Formula & Symmetry & Theory & Calculated bandgap [eV] \\
\hline
Fe2Mo2O7(SeO3)2·H2O & C2/c & HSE06 hybrid DFT & 3.55 \\